gas-phase ligand-exchange reaction (η5-C5H5)Ni(C3H5) + SiCl4 → (η5-C5H5)NiCl + SiCl3CH2CHCH2 | ωB97M-V//ωB97X-D3(BJ) (remark: not checked against measurements) | activation enthalpy ΔH‡ at 298 K for the triplet pathway from isolated reactants 112.6 kJ/mol